According to RPBE//rev-vdW-DF2, the loss of one N atom from adsorbed N2O to the Rh(111) surface, leaving NO* and N*, at an oxygen precoverage of 9.9 atoms per nm² (slab cell with a surface area of 1.01 nm²) (remark: not checked against measurements; the layer rearranges into a higher form than its reference, and a lower one may exist; the search may have missed a lower arrangement of the layer) has a reaction energy with each species adsorbed separately of 1.02 eV.